r2SCAN meta-GGA run on additional N atom in a-Ru₈₀P₂₀, averaged over cells, highest saddle of the easiest percolating path (remark: a learned potential made the glass) finished: r_min from N to the host = 1.89 Å, number of nearest neighbors of N = 4
r2SCAN meta-GGA run on additional N atom in a-Ta₄N, averaged over cells, highest saddle of the easiest percolating path (remark: a learned potential made the glass) finished: r_min from N to the host = 1.99 Å, number of nearest neighbors of N = 4.7